an extra Rh atom in amorphous SiO2 with one OH group to six Si, mean over cells' lowest sites | r2SCAN (remark: not checked against measurements; the glass is a bond-switching model) | (+2/+1) charge transition level above the VBM: 1.02 eV | (+1/0) charge transition level above the VBM: 3.21 eV | (0/-1) charge transition level above the VBM: 4.52 eV